DFT results

r²SCAN run on orthorhombic Al6Co5 (Immm) finished: logarithmic volume derivative of the magnetic moment = 12.7, hydrostatic bulk modulus = 150 GPa